DFT results

| Formula | Space group | System | Functional | Result |
|---|---|---|---|---|
| Al (aluminum) | Fm3̄m | randomly distributed substitutional Sb on Al sites, c = 2.9/100 per lattice site | r2SCAN on PBEsol geometries | estimated relative weight of Al states in the Fermi-level PDOS 94 %; estimated relative weight of Sb states in the Fermi-level PDOS 6 % |
| Al3Sc | Pm-3m | randomly placed In atoms on Al sites, 5.8 per 100 lattice sites, or 8% of the Al sites | r2SCAN on PBEsol geometries | estimated relative weight of Sc states in the Fermi-level PDOS 68 %; estimated relative weight of Al states in the Fermi-level PDOS 24 %; estimated relative weight of In states in the Fermi-level PDOS 9 % |
| TiSi2 | Fddd | randomly placed Ru atoms on Ti sites, 2.9 per 100 lattice sites, or 9% of the Ti sites | r2SCAN on PBEsol geometries | estimated relative weight of Ti states in the Fermi-level PDOS 73 %; estimated relative weight of Si states in the Fermi-level PDOS 17 %; estimated relative weight of Ru states in the Fermi-level PDOS 10 % |